Q: What does DFT-PBEsol give for the barium iridium oxide Ba3IrO6 in C2/m (remark: not the ground state)?
A: The formation enthalpy is -2.1 eV per atom.

Task: estimate the rVV10 result for the rhodium aluminum chloride RhAlCl6 in C2.
Answer: formation enthalpy -1.3 eV per atom

Task: estimate the DFT-r2SCAN result for intermetallic MoPdNi4 in F-43m.
Answer: formation enthalpy 0.0 eV per atom

Task: estimate the PET-OMAD-S (machine-learned potential) result for BaRu2BGe2 in P4/mmm.
Answer: formation enthalpy -0.4 eV per atom

Q: What does PET-OMat-S (machine-learned potential) give for Ti3Mg2 in R-3m?
A: The formation enthalpy is 0.2 eV per atom.

Q: What does DFT-PBEsol give for InBi2O4Br in P4/mmm?
A: The formation enthalpy is -1.4 eV per atom.

Task: estimate the r2SCAN+rVV10 result for Cs2Ga2BiAsO in Cm.
Answer: formation enthalpy -0.9 eV per atom

Q: What does MACE-MPA-0 (machine-learned potential) give for intermetallic AgCu8 in I4/mmm?
A: The formation enthalpy is 0.0 eV per atom.

Task: estimate the DFT-HSE06 result for Zn4HgSTe4 in R3m.
Answer: formation enthalpy -0.6 eV per atom

Q: What does DFT-HSE06 give for intermetallic LaCu2Al in R-3m?
A: The formation enthalpy is -0.4 eV per atom.

Task: estimate the DFT-HSE06 result for intermetallic TaCu in Cmcm.
Answer: formation enthalpy 0.2 eV per atom

Task: estimate the DFT-PBEsol result for the strontium palladium oxide SrPdO3 in P6_3mc.
Answer: formation enthalpy -1.5 eV per atom